DFT results

ScAl [Pm$\bar{3}$m, cubic], Cl interstitial migration, HCl and H$_2$ partial pressures of 1 bar each, dilute-solution approximation, compound formation neglected / r2SCAN + harmonic transition-state theory (remark: not checked against measurements) / log₁₀ of the permeability Φ (atoms m⁻¹ s⁻¹) at 100 °C -26.5 / log₁₀ of the permeability Φ (atoms m⁻¹ s⁻¹) at 400 °C -6.9 / log₁₀ of the permeability Φ (atoms m⁻¹ s⁻¹) at 800 °C 2.3
Pt [Fm$\bar{3}$m, cubic], H interstitial migration, without tunneling correction, p(H$_2$) = 1 bar, dilute limit assumed, compound formation ignored / r2SCAN+rVV10 + harmonic transition-state theory on rescaled r2SCAN geometries and vibrations (remark: the same calculation in r2SCAN missed its lab check on activation energies; run without spin, though r2SCAN would give the crystal moments; rough, as the barrier is comparable to kT) / log₁₀ of the permeability Φ (atoms m⁻¹ s⁻¹) at 100 °C 10.8 / log₁₀ of the permeability Φ (atoms m⁻¹ s⁻¹) at 400 °C 14.7 / log₁₀ of the permeability Φ (atoms m⁻¹ s⁻¹) at 800 °C 16.4
Ni$_2$Si [Pnma, orthorhombic], F interstitial migration, parallel to [010], where diffusion is fastest, HF and H$_2$ partial pressures of 1 bar each, dilute-solution approximation, ignoring compound formation / r2SCAN + harmonic transition-state theory (remark: not checked against measurements) / log₁₀ of the permeability Φ (atoms m⁻¹ s⁻¹) at 100 °C -39.3 / log₁₀ of the permeability Φ (atoms m⁻¹ s⁻¹) at 400 °C -14.1 / log₁₀ of the permeability Φ (atoms m⁻¹ s⁻¹) at 800 °C -2.3
Ti$_2$AlN [P6$_3$/mmc, hexagonal], H interstitial migration, quantum tunneling not included, direction of highest diffusivity, lying in the (001) plane, H$_2$ pressure of 1 bar, extrapolated from the dilute limit neglecting compound formation / r2SCAN+rVV10 + harmonic transition-state theory on rescaled r2SCAN geometries and vibrations (remark: not checked against measurements) / log₁₀ of the permeability Φ (atoms m⁻¹ s⁻¹) at 100 °C 12.9 / log₁₀ of the permeability Φ (atoms m⁻¹ s⁻¹) at 400 °C 15.6 / log₁₀ of the permeability Φ (atoms m⁻¹ s⁻¹) at 800 °C 16.9
W [Im-3m], O migration by the interstitial mechanism, under 1 bar of O2, as if the solution stayed dilute and no compound formed / r2SCAN + harmonic transition-state theory (remark: this method missed its lab check on diffusivities) / log₁₀ of the permeability Φ (atoms m⁻¹ s⁻¹) at 100 °C 3.4 / log₁₀ of the permeability Φ (atoms m⁻¹ s⁻¹) at 400 °C 9.8 / log₁₀ of the permeability Φ (atoms m⁻¹ s⁻¹) at 800 °C 12.8
Co [Fm-3m], H migration by the interstitial mechanism, ferromagnetic, no tunneling, under 1 bar of H2, as if the solution stayed dilute and no compound formed / r2SCAN + harmonic transition-state theory on rescaled RPBE geometries and vibrations (remark: the same calculation in RPBE missed its lab check on activation energies; this functional tends to overestimate metals' moments) / log₁₀ of the permeability Φ (atoms m⁻¹ s⁻¹) at 100 °C 6.1 / log₁₀ of the permeability Φ (atoms m⁻¹ s⁻¹) at 400 °C 12.0 / log₁₀ of the permeability Φ (atoms m⁻¹ s⁻¹) at 800 °C 14.8
CuAl$_2$ [I4/mcm, tetragonal], B interstitial migration, parallel to [001], where diffusion is fastest, B$_2$H$_6$ and H$_2$ partial pressures of 1 bar each, dilute-solution approximation, ignoring compound formation / RPBE + harmonic transition-state theory on rescaled r2SCAN geometries and vibrations (remark: not checked against measurements) / log₁₀ of the permeability Φ (atoms m⁻¹ s⁻¹) at 100 °C 11.2
TaN [P$\bar{6}$2m, hexagonal], H interstitial migration, tunneling neglected, along the fastest direction [001], p(H$_2$) = 1 bar, assuming a dilute solution and no compound formation / RPBE + harmonic transition-state theory on rescaled r2SCAN geometries and vibrations (remark: not checked against measurements) / log₁₀ of the permeability Φ (atoms m⁻¹ s⁻¹) at 100 °C -25.3 / log₁₀ of the permeability Φ (atoms m⁻¹ s⁻¹) at 400 °C -5.4 / log₁₀ of the permeability Φ (atoms m⁻¹ s⁻¹) at 800 °C 3.8
Al3Sc [Pm-3m], S migration by the interstitial mechanism, under 1 bar each of H2S and H2, as if the solution stayed dilute and no compound formed / RPBE + harmonic transition-state theory on rescaled r2SCAN geometries and vibrations (remark: not checked against measurements) / log₁₀ of the permeability Φ (atoms m⁻¹ s⁻¹) at 100 °C -21.7 / log₁₀ of the permeability Φ (atoms m⁻¹ s⁻¹) at 400 °C -3.2 / log₁₀ of the permeability Φ (atoms m⁻¹ s⁻¹) at 800 °C 5.6
Rh [Fm$\bar{3}$m, cubic], B interstitial migration, B$_2$H$_6$ and H$_2$ partial pressures of 1 bar each, dilute-solution approximation, compound formation neglected / r2SCAN+rVV10 + harmonic transition-state theory on rescaled r2SCAN geometries and vibrations (remark: the same calculation in r2SCAN missed its lab check on diffusivities; beyond the dilute limit, so only a formal value) / log₁₀ of the permeability Φ (atoms m⁻¹ s⁻¹) at 100 °C 1.4 / log₁₀ of the permeability Φ (atoms m⁻¹ s⁻¹) at 400 °C 13.0 / log₁₀ of the permeability Φ (atoms m⁻¹ s⁻¹) at 800 °C 18.5
NiSi [Pnma, orthorhombic], Cl interstitial migration, Cl on the Si site with that atom kicked out in the ground state, along the fastest diffusion direction, [010], HCl and H$_2$ at 1 bar each, assuming a dilute solution and no compound formation / RPBE + harmonic transition-state theory on rescaled r2SCAN geometries and vibrations (remark: not checked against measurements; the small cell strains the interstitial, raising its energy; the small cell strains the saddle, raising its energy; one saddle of the network is mostly a move of host atoms, with an assumed prefactor; an unconverged hop may be higher; a lower path may have been missed; reaching this path from the most stable site may cost more) / log₁₀ of the permeability Φ (atoms m⁻¹ s⁻¹) at 100 °C -76.7 / log₁₀ of the permeability Φ (atoms m⁻¹ s⁻¹) at 400 °C -34.8 / log₁₀ of the permeability Φ (atoms m⁻¹ s⁻¹) at 800 °C -15.3
Ti2AlC [P63/mmc], O migration by the interstitial mechanism, in the fastest direction, within the (001) plane, under 1 bar each of H2O and H2, as if the solution stayed dilute and no compound formed / r2SCAN + harmonic transition-state theory (remark: not checked against measurements; one saddle of the network is mostly a move of host atoms, with an assumed prefactor; reaching this path from the most stable site may cost more; beyond the dilute limit, so only a formal value) / log₁₀ of the permeability Φ (atoms m⁻¹ s⁻¹) at 100 °C 24.4 / log₁₀ of the permeability Φ (atoms m⁻¹ s⁻¹) at 400 °C 22.7 / log₁₀ of the permeability Φ (atoms m⁻¹ s⁻¹) at 800 °C 22.0